crystal  case  method  remark  result
attack of HF₂⁻ in water that breaks the Si-Si bond (SiH₂-SiH₂) of cyclic SiH₂(SiH₂)₃ (an a-Si cluster model)  3 further explicit waters, etchant at 1 mol/L, associative path  r2SCAN-D4/SMD//B3LYP-D4  this method missed its lab check; the change with temperature is unreliable  log10 of the per-bond transition state theory rate in s⁻¹ at 80 °C in 1 M etchant 2.9
the aqueous cleavage of the Si-N bond of Si(NH2)2F-NHSiH3 (a cluster model of silicon nitride) by F⁻  no further explicit waters, etchant at 1 mol/L, associative path  PBE0-D3(BJ)/SMD//B3LYP-D4  this method missed its lab check; the change with temperature is unreliable; with so few waters the separated reactants lie too high, so the etchant seems too reactive; ωB97M-V's Si-N barriers are far below those from measured etch rates  log10 of the per-bond transition state theory rate in s⁻¹ at 80 °C in 1 M etchant -5.0
Si-O bond breaking by H₃PO₄(aq) in a cluster model of HSQ (SiH₃-OSiH₃)  3 further explicit waters, etchant at 1 mol/L, direct path with no adduct  LC-ωPBE-D3(BJ)/SMD//B3LYP-D4  this method missed its lab check; the change with temperature is unreliable; a lower path may exist  log10 of the per-bond transition state theory rate in s⁻¹ at 80 °C in 1 M etchant 2.6; log10 of the per-bond transition state theory rate in s⁻¹ at 160 °C in 1 M etchant 2.8
the aqueous cleavage of the Al-Sb bond of Al(OH)2(H2O)-SbH2 (a cluster model of AlSb) by OH⁻  3 further explicit waters, etchant at 1 mol/L, hydrolysis  r2SCAN-D4/SMD//B3LYP-D4  this method missed its lab check; the change with temperature is unreliable; the metal has fewer neighbors than in many solids, so may react far more easily than its film; the metal may hold too few waters; ωB97M-V's barriers on metals are below measured ones  log10 of the per-bond transition state theory rate in s⁻¹ at 80 °C in 1 M etchant 12.0
Si–N bond cleavage in the silicon oxynitride cluster model Si(OSiH₃)₂(NH₂)-NHSiH₃ by HF together with H₃O⁺ in aqueous solution  3 further explicit waters, etchant at 1 mol/L, its parts already together, associative path  r2SCAN-D4/SMD//B3LYP-D4  this method missed its lab check; the change with temperature is unreliable; probably overstates the barrier, as another protonated group would leave first; another path, with a much lower barrier, may be taken instead; ωB97M-V's Si-N barriers are far below those from measured etch rates  log10 of the Eyring rate constant per bond (s⁻¹) at 80 °C and 1 M preassociated etchant 8.7
the aqueous cleavage of the Si-O bond of SiH(OSiH3)2-OSiH3 (a cluster model of hydrogen silsesquioxane) by HF with H3O⁺  3 further explicit waters, etchant at 1 mol/L, its parts already together, associative path  r2SCAN-D4/SMD//B3LYP-D4  this method missed its lab check; the change with temperature is unreliable  log10 of the Eyring rate constant per bond (s⁻¹) at 80 °C and 1 M preassociated etchant 0.2
silicon nitride wet-etch step in which aqueous H₃O⁺ breaks the Si-N bond of the model cluster Si(NH₂)₂F-N(SiH₃)₂ by acid hydrolysis  3 further explicit waters, etchant at 1 mol/L, associative path  LC-ωPBE-D3(BJ)/SMD//B3LYP-D4  this method missed its lab check; the change with temperature is unreliable; probably overstates the barrier, as another protonated group would leave first; ωB97M-V's Si-N barriers are far below those from measured etch rates  log10 of the per-bond transition state theory rate in s⁻¹ at 80 °C in 1 M etchant 6.1; log10 of the per-bond transition state theory rate in s⁻¹ at 160 °C in 1 M etchant 6.6
aqueous cleavage of the In-N bond of [In(OH)3-NH2]⁻ (a cluster model of InN in an alkali) by HF with H3O⁺  3 further explicit waters, etchant at 1 mol/L, its parts already together, a path on which the metal first binds the new group  ωB97M-V/C-PCM//B3LYP-D4  this method missed its lab check; the change with temperature is unreliable; the metal has fewer neighbors than in many solids, so may react far more easily than its film; the metal may hold too few waters; ωB97M-V's barriers on metals are below measured ones  log10 of the Eyring rate constant per bond (s⁻¹) at 80 °C and 1 M preassociated etchant 5.5
the aqueous oxidation of the Si-Si bond of Si(SiH3)2(OH)-SiH3 (a cluster model of silicon) by HO2⁻  3 further explicit waters, etchant at 1 mol/L, multistep oxidation  PBE0-D3(BJ)/SMD//B3LYP-D4  this method missed its lab check; the change with temperature is unreliable  log10 of the per-bond transition state theory rate in s⁻¹ at 80 °C in 1 M etchant 6.6
splitting of the silicon–nitrogen bond of Si(OH)₂-NH in the Si(OH)₂NH(SiH₂NH)₃ ring, a molecular model of silicon nitride, through H₃O⁺-mediated acid hydrolysis in water  3 further explicit waters, etchant at 1 mol/L, associative path  r2SCAN-D4/SMD//B3LYP-D4  this method missed its lab check; the change with temperature is unreliable; ωB97M-V's Si-N barriers are far below those from measured etch rates  log10 of the per-bond transition state theory rate in s⁻¹ at 80 °C in 1 M etchant 5.0; log10 of the per-bond transition state theory rate in s⁻¹ at 160 °C in 1 M etchant 4.4
aqueous reaction Si(NH₂)₂NH(SiH₂NH) (ring cluster model of silicon nitride) + HF with Si–N cleavage at Si(NH₂)₂-NH  3 further explicit waters, etchant at 1 mol/L, associative path  r2SCAN-D4/SMD//B3LYP-D4  this method missed its lab check; the change with temperature is unreliable; probably overstates the barrier, as another protonated group would leave first; ωB97M-V's Si-N barriers are far below those from measured etch rates  log10 of the per-bond transition state theory rate in s⁻¹ at 80 °C in 1 M etchant 10.4
Ge-N scission by H₃PO₄ at an oxidized Ge nitride surface (aqueous, cluster model Ge(OH)₃-NHGe(OH)₃)  3 further explicit waters, etchant at 1 mol/L, associative path  r2SCAN-D4/SMD//B3LYP-D4  this method missed its lab check; the change with temperature is unreliable  log10 of the per-bond transition state theory rate in s⁻¹ at 80 °C in 1 M etchant 9.9; log10 of the per-bond transition state theory rate in s⁻¹ at 160 °C in 1 M etchant 8.8